Calculated properties

near-interface N vacancy in Si2N2O/Si(001), 0.2 Å into the Si from interface 1, at a site bonded to 3 Si, Fermi level at the VBM of Si, against N2 molecules
functional: HSE06
remark: one site in one model; the defect moves or rebonds away from this site; not checked against measurements
formation energy for a defect charge of +1: 3.17 eV

an O vacancy near the interface of SiO2 on the polar faces of Al0.25Ga0.75N, 2.6 Å into the amorphous SiO2 from interface 1, the metal face, (0001), of Al0.25Ga0.75N against SiO2, at a site bonded to 2 Si, Fermi level at the VBM of Al0.25Ga0.75N, against O2 molecules
functional: HSE06
remark: one site in one model; not checked against measurements
formation energy for a defect charge of +2: 2.19 eV
formation energy for a defect charge of +1: 4.04 eV
formation energy for a defect charge of 0: 4.91 eV

interstitial oxygen close to the interface between Al2SiO5 and GaN(0001), 0.0 Å into the amorphous Al2SiO5 from interface 2, the N face, (000-1), of GaN against Al2SiO5, bonded to 1 Al + 3 Ga at charge +2, bonded to 1 Ga + 2 Si at charge -2, Fermi level at the VBM of GaN, against O2 molecules
functional: HSE06
remark: one site in one model; includes a wider rearrangement of the stack; the defect moves or rebonds away from this site; its depth differs with its charge; not checked against measurements
formation energy for a defect charge of +2: -3.24 eV

WO(C6H6) on the (110) surface of tungsten
functional: rev-vdW-DF2
remark: this method missed its lab check; an adsorbate's ring lies on the surface, and has nearly left its metal
formation energy relative to W(s), CH4(g), H2O(g) and H2(g): 3.26 eV

Ge on Hf's site near the interface of monoclinic HfO2(001) on amorphous SiO2, 0.5 Å into the monoclinic HfO2 from interface 2, at a site bonded to 7 O, Fermi level at the VBM of monoclinic HfO2, against Ge and hcp Hf
functional: HSE06
remark: one site in one model; a hybrid's energy for a metal is a doubtful reference; not checked against measurements
formation energy for a defect charge of +2: 3.63 eV
formation energy for a defect charge of 0: 6.05 eV
formation energy for a defect charge of -1: 10.63 eV
formation energy for a defect charge of -2: 14.40 eV

atomic H adsorbed on Si-terminated tetragonal WSi2(112) precovered with 16.9 F per nm², 1.24 nm² cell
functional: r2SCAN+rVV10//rev-vdW-DF2
remark: the same calculation in rev-vdW-DF2 missed its lab check on clean surfaces; the surface itself rearranges; the layer rearranges into a lower form than its reference; the layer has a lower arrangement that the search missed; may include a further rebuilding of the surface
E_form (ref. H2(g)): -0.45 eV
adsorption energy relative to that on the clean surface (positive = destabilized): 0.23 eV

Al(CH3)Cl* on Al/Cu-terminated η2-CuAl(001), Miller indices in the b < c < a setting
functional: optB88-vdW//rev-vdW-DF2
remark: the same calculation in rev-vdW-DF2 missed its lab check
formation energy relative to Al(s), CH4(g), HCl(g) and H2(g): -1.83 eV

AlH(Me-amd) adsorbed on Al/Cu-terminated θ-CuAl2(101), Me-amd: N,N'-dimethylacetamidinate
functional: rev-vdW-DF2
remark: this method missed its lab check
formation energy relative to Al(s), CH4(g), NH3(g) and H2(g): 2.63 eV

atomic O on O-precovered Ir(211) (5.5 O/nm²), periodic surface cell of 1.09 square nanometres
functional: RPBE//rev-vdW-DF2
remark: the same calculation in rev-vdW-DF2 missed its lab check on clean surfaces
formation energy (reference species: H2O(g), H2(g)): 1.07 eV
adsorption energy relative to that on the clean surface (positive = destabilized): 1.00 eV

O_i point defect near the interface of a-Al2O3 on a-In3GaZn2O8, 2.8 Å into the amorphous In3GaZn2O8 from interface 1, bonded to 1 In + 1 O + 1 Zn at charge +2, bonded to 1 Al + 2 In + 1 Zn at charge -2, Fermi level at the VBM of amorphous In3GaZn2O8, against O2 molecules
functional: r2SCAN
remark: one site in one model; its depth differs with its charge; not checked against measurements
formation energy for a defect charge of -2: 1.93 eV

Si vacancy near the nitrided SiO2/4H-SiC interfaces on both polar faces, 3.2 Å into the 4H-SiC from interface 1, the Si face, (0001), of 4H-SiC against nitrided SiO2, at a site bonded to 4 C, Fermi level at the VBM of 4H-SiC, against Si
functional: r2SCAN
remark: one site in one model; not checked against measurements
formation energy for a defect charge of -1: 8.07 eV
formation energy for a defect charge of -2: 9.78 eV
formation energy for a defect charge of -3: 12.19 eV
formation energy for a defect charge of -4: 15.07 eV

interstitial H in amorphous In-Sn-Zn oxide (In:Sn:Zn = 3:1:2), mean over 5 sites with 2 In around the site, Fermi level at the conduction band minimum, against ½H2
functional: HSE06
remark: a learned potential made the glass; not checked against measurements
E_form at charge -1 (only hydride sites included at charge -1): 1.33 eV